First-principles data

LAK on r2SCAN geometries gives an O atom (bonded to 1 In, 1 Ga and 1 Zn; 2.75 Å from the defect) at an O vacancy holding one H (charge +1; as H on metal; the missing O was bonded to 2 In and 1 Ga; nearest metals In at 2.0 Å, In at 2.1 Å, Ga at 3.0 Å, In at 3.3 Å and Zn at 3.3 Å) in amorphous In-Ga-Zn oxide (In:Ga:Zn = 1:2:1) (remark: such values missed their lab check; a learned potential made the glass) a quadrupole coupling C_Q of ¹⁷O of 4.88 MHz.

HSE06 on r2SCAN geometries predicts that a Zn atom (bonded to 4 O; 3.95 Å from the defect) at an O vacancy holding one H (charge -1; as H on metal; the missing O was bonded to 2 In and 1 Zn; nearest metals In at 2.0 Å, In at 2.1 Å, Zn at 2.7 Å, Zn at 3.5 Å and In at 3.6 Å) in reduced-density amorphous InGaZnO4 (ρ = 5.53 g cm⁻³) (remark: such values missed their lab check; a learned potential made the glass; it may ionize in a larger cell; metals trap two of the electrons, and in HSE06 such forms are almost never as stable as charge +1) has a quadrupole coupling C_Q of ⁶⁷Zn of -11.5 MHz.

HSE06 on r2SCAN+rVV10 geometries predicts that an unsupported 2-cation-layer ZrO2 (111) slab cleaved from the monoclinic P21/c phase (surface oxygen replaced by fluorine (2 F per O), 4 O exchanged per side per 49 Å²) (remark: this method missed its lab check; the k-mesh can miss a band edge) has an ionisation energy (from the bulk band edge, mean of both faces) of 10.89 eV.

HSE06 hybrid DFT predicts that a defect pair of Zr replacing Si and an O vacancy in α-quartz SiO2 (spin-1/2 center with charge -1 and roughly C1 symmetry) has a net spin on all the O atoms of 0.23 electrons, a net spin on all the Si atoms of 0.13 electrons and a net spin on all the Zr atoms of 0.64 electrons.

ωB97M-V//ωB97X-D3(BJ) predicts that the product complex of the gas-phase ligand exchange Rh(acac)3 + BH3 → RhH(acac)2 + BH2OC(CH3)(CHC(CH3)(O)) (singlet; acac: acetylacetonate) (remark: not checked against measurements) has an enthalpy at 298 K relative to the separated reactants of -158.6 kJ/mol.

r2SCAN ΔSCF on r2SCAN+rVV10 geometries predicts that a surface Al atom (bonded to 6 Ni and 2 Al, and to 2 F of the adsorbate; 0.5 Å above the adsorbate-free surface's top heavy atom) beside reacted WF6 (split into F5W (on Al and Ni) and F (on Al)) on bare NiAl(110) (coverage 1.08 per nm²) (remark: its lab check passed, but had no case like this; its calibration, in a metal, may not carry over; other products may be lower) has a core-level Al 2p3/2 binding energy (from the Fermi level, calibrated to one measured line) of 73.66 eV.

B2GP-PLYP-D3(BJ)//ωB97X-D3(BJ) gives the gas-phase dissociative electron attachment e⁻ + Hthd → (CH3)3CCCHC(O)C(CH3)3⁻ + OH (parent molecule: 2,2,6,6-tetramethyl-3,5-heptanedione (enol)) (remark: not checked against measurements) a thermochemical threshold energy at 0 K of 3.67 eV.

PBEsol on r2SCAN+rVV10 geometries predicts that a (001)-stacked superlattice of perovskite-structured SrTiO3 and BaTiO3 (3 and 1 cation planes in turn, stress-free, space group Cm, pseudocubic axes a ≤ b) (remark: not checked against measurements; its symmetry isn't settled) has a mean Born effective charge of Ti along a of 6.96 e, a mean Born effective charge of Ti along b of 6.96 e, a mean Born effective charge of Ti along c of 6.87 e, a mean Born effective charge of O along a of -3.19 e, a mean Born effective charge of O along b of -3.19 e and a mean Born effective charge of O along c of -3.16 e.

scalar-relativistic r2SCAN gives a pair of neutral Y and Sn atoms in vacuum (different orbitals for different spins, lowest state found) a net number of unpaired spins (0.3 Å apart) of 5, a net number of unpaired spins (0.35 Å apart) of 5, a net number of unpaired spins (0.4 Å apart) of 3, a net number of unpaired spins (0.45 Å apart) of 3, a net number of unpaired spins (0.5 Å apart) of 5 and a net number of unpaired spins (0.6 Å apart) of 3.

transition-state theory on rev-vdW-DF2//r2SCAN+rVV10 gives MoCl5 adsorbed on a full inhibitor layer of butylamine (bound by BuNH2 → C4H10N* + ½ H2; 5.9 per nm²), less one molecule per cell, on bare (110) face of molybdenum (10 Pa gas pressure, 1.54 nm² cell) (remark: not checked against measurements; it binds more strongly between the inhibitors; the adsorbed precursor is ionized, so this holds only at about one per cell; with estimated vibrations) a log10 of the equilibrium fractional coverage by the intact molecule, ignoring reactions (400 °C) of -2.0.

rev-vdW-DF2 predicts that a 5-layer stack of WSe2 in AbA CaC AbA BcB CaC stacking (sites labeled bottom to top, uppercase for anions and lowercase for cations) (remark: not checked against measurements) has a valence band maximum relative to the vacuum above of -5.168 eV and a conduction band minimum relative to the vacuum above of -4.133 eV.

DFT-LDA gives wurtzite GaN with In on 8.33% of the cation sites ((0001) film at 0% biaxial strain, one quasi-random Ga44In4N48 cell) (remark: not checked against measurements) a longitudinal sound speed along c at open circuit of 7.86 km/s.

RPA@PBEsol//r2SCAN+rVV10 predicts that ZnEt2 adsorbed on fluorinated α-Al2O3(0001), with 15.3 bridging F per nm² (not dissociated, surface concentration 0.73E14 cm-2) (remark: not checked against measurements) has an adsorption energy (negative if bound) of -0.24 eV.

optB88-vdW predicts that SiMe3F adsorbed on bare C54-TiSi2(001) (coverage 0.64 per nm², intact) (remark: not checked against measurements; the thin slab distorts; the surface is metastable, as it has a lower form; at best metastable, as a reacted form is lower in r2SCAN+rVV10) has an adsorption energy (negative if bound) of -0.98 eV.

scalar-relativistic Hartree-Fock gives a pair of neutral Te and Ba atoms in vacuum (lowest state found, impact parameter b = 0, vs. E_cm) (remark: not checked against measurements) a distance of closest approach (at 1000 eV) of 0.754 Å and a distance of closest approach (at 3000 eV) of 0.539 Å.

LAK on r2SCAN geometries gives N-substituted 3C-SiC (F-43m, 1.56% of the C sublattice, dopant concentration 7.6×10²⁰ cm⁻³) (periodically doped with neutral impurities, r2SCAN cell parameters from before doping, excluding SOC) (remark: the same calculation in HSE06 missed its lab check) an optical effective mass (undoped host with as many electrons in rigid bands) of 0.352 m_e and a unscreened plasma energy (undoped host with as many electrons in rigid bands) of 1.72 eV.

transition-state theory on optB88-vdW//r2SCAN+rVV10 gives the reaction Si(nBu)(OH)3 → C4H11O3Si* + H* (by O-H scission, opening one of the surface's Si-N bonds; Si(nBu)(OH)3 = butyltrihydroxysilane) on amorphous Si3N4 with 4.3 NH2 and 4.3 NH per nm² (1.16 nm² cell, gas at 10 Pa) (remark: r2SCAN+rVV10 missed its lab check on sticking probabilities; crowded by its periodic images; its edge-sharing tetrahedra may be unusually reactive; one patch of a glass that a learned potential made; the product can fall back, so it assumes a further step that takes 1 s; the slab has a lower form) a log10 of the net rate per site in s⁻¹, ignoring competing reactions (150 °C) of 0.5, a log10 of the net rate per site in s⁻¹, ignoring competing reactions (250 °C) of 0.8, a log10 of the net rate per site in s⁻¹, ignoring competing reactions (350 °C) of -0.6 and a log10 of the net rate per site in s⁻¹, ignoring competing reactions (450 °C) of -2.8.

r2SCAN meta-GGA gives N on C's site at the C core of the basal 30° Shockley partial in SiC [P63mc] (4H polytype, Burgers vector 1/3⟨1-100⟩, line along ⟨11-20⟩, glide plane (0001), core structure: glide set, with its core atoms paired along the line, one defect per 12.3 Å of line) (remark: this method missed its lab check in Si) a binding energy to the dislocation (positive if they attract, Fermi level at mid-gap, charge 0 at the core and +1 in the bulk) of 1.72 eV and a binding energy to the dislocation (positive if they attract, charge +1) of 0.42 eV.

HISS predicts that one N atom replacing one O atom in amorphous Ga-Zn oxide (Ga:Zn atomic ratio 1:1) (on a threefold O site with Ga (1.83, 1.88 Å) and Zn (1.99 Å) neighbors in the defect-free host, Fermi energy at the conduction band edge, with respect to ½N2 and ½O2) (remark: a learned potential made the glass; not checked against measurements, and a related check on crystals missed; one site in one model) has a formation energy (charge +1) of 6.48 eV and a formation energy (charge -1) of 3.02 eV.

GGA-PBEsol gives the band of the C-H stretch of CH2 bonded to C and three Ru (the lower in wavenumber of 2 such; one mode per cell) at the reacting site before the step Et* + H* → C2H6 (earlier: C2H6 dissociates at a bond to H) on bare Ru(0001) (1.0 nm² cell) (remark: not checked against measurements) an infrared intensity (per cell, field normal to the surface) of 5.6 km/mol.

r2SCAN meta-GGA predicts that polar orthorhombic (Pca21) ZrO2 with Ti on 6.25% of the cation sites ((001) epitaxial film, biaxial strain of -2%, alloy modelled by one Zr30Ti2O64 SQS, spatially uniform switching where the spacer layers turn polar and the polar layers turn into spacers) (remark: the same calculation in r2SCAN+rVV10 missed its lab check; real films switch at far lower fields) has an intrinsic coercive field from the path's steepest slope (forward) of 11.1 MV/cm and an intrinsic coercive field from the path's steepest slope (backward) of 11.2 MV/cm.

ωB97M-V//ωB97X-D3(BJ) gives the gas-phase ion-pair formation e⁻ + Ta(NMe2)2 → Ta(NMe2)⁺ + NMe2⁻ + e⁻ (remark: not checked against measurements; a ground state's spin is unsure) a thermochemical threshold energy at 0 K of 10.07 eV.

r2SCAN+rVV10 gives w-AlN with 12.5% Hf and 4.17% compensating vacancies on the cation sublattice (zero stress, one Al40Hf6N48 special quasirandom structure (SQS), single-domain) a clamped-ion piezoelectric constant e33 of -0.40 C/m², an internal-strain part of the piezoelectric constant e33 of 2.82 C/m² and a clamped-ion elastic constant C33 of 429 GPa.

PBEsol on HSE06 geometries predicts that a defect pair of B replacing Ge and a Si vacancy in zinc-blende Si0.5Ge0.5 (an ordered alloy, charge 0, spin 1/2, about Cs symmetry, nucleus: Si with 4 Ge at 2.40 to 2.41 Å, 6.08 Å from the atom with the most spin, mean of 2 alike) (remark: the isotropic part lacks core polarization) has an isotropic ²⁹Si hyperfine coupling a of -13.2 MHz and an axial ²⁹Si hyperfine coupling b (A∥ = a + 2b) of -2.38 MHz.

r2SCAN+rVV10//rev-vdW-DF2 predicts that OH/Cu(111) (remark: the same calculation in rev-vdW-DF2 missed its lab check) has a formation energy (against H2O(g) and H2(g)) of -0.36 eV.

scalar-relativistic ωB97M-V gives a pair of neutral Mn and Pd atoms in vacuum (lowest-energy electronic solution found, vs. two non-interacting atoms) (remark: not checked against measurements) an interaction energy (0.6 Å apart) of 1011.6 eV, an interaction energy (0.7 Å apart) of 553.0 eV, an interaction energy (0.8 Å apart) of 317.5 eV, an interaction energy (0.9 Å apart) of 190.3 eV, an interaction energy (1 Å apart) of 117.2 eV and an interaction energy (1.1 Å apart) of 72.88 eV.

CCSD(T)//ωB97X-D3(BJ) predicts that GeH3–GeH3 bond cleavage in gas-phase Ge2H6 (remark: not checked against measurements) has a bond dissociation energy at 0 K of 2.98 eV.

r2SCAN meta-GGA gives an O atom (bonded to 2 In and 2 Zn; to 2 In and 1 Zn without the defect; 2.53 Å from the defect) at interstitial H (charge -1; as a hydroxyl; nearest metals Zn at 2.5 Å, Zn at 2.5 Å, Zn at 2.6 Å, Zn at 2.6 Å and In at 2.7 Å) in amorphous In-Zn oxide (In:Zn = 1:2) (remark: such values missed their lab check; a learned potential made the glass; it may ionize in a larger cell; metals trap two of the electrons, and in HSE06 such forms are almost never as stable as charge +1) a quadrupole coupling C_Q of ¹⁷O of 2.85 MHz and a field-gradient asymmetry η of 0.42.

PBEsol ΔSCF on r2SCAN geometries gives Ti on Hf's site in HfZrO4 [Pc] (polar orthorhombic phase, Hf and Zr in alternate (001) planes, charge 0, atom: O with 1 Hf at 2.08 Å, 2 Zr at 2.09 to 2.21 Å and 1 Ti at 2.41 Å, 2.4 Å from the defect) (remark: such values missed their lab check) a core-level O 1s binding-energy shift (relative to the same site in the perfect crystal) of -0.32 eV and a core-level O 1s binding-energy shift (relative to the mean over O's sites in the perfect crystal) of -0.09 eV.

r2SCAN-D4//ωB97X-D3(BJ) gives the gas-phase dissociative ionization e⁻ + AlMe(NH3) → Al(NH3)⁺ + CH3 + 2 e⁻ (remark: not checked against measurements) a thermochemical threshold energy at 0 K of 7.85 eV.

r2SCAN-D4/SMD//B3LYP-D4 with 12 explicit outer waters gives the aqueous-phase complexation of [MnF3(H2O)3]⁻ with F⁻ yielding [MnF4(H2O)2]²⁻ and H2O (remark: the same calculation in ωB97M-V/SMD missed its lab check; the method's mean absolute error on like measurements is 1.9 log units) a log10 of the binding constant at 25 °C of -1.8.

ωB97M-V//ωB97X-D3(BJ) gives the gas-phase dissociation FeCpH → FeCp + H (remark: not checked against measurements; a ground state's spin is unsure) a bond dissociation energy at 0 K of 3.28 eV.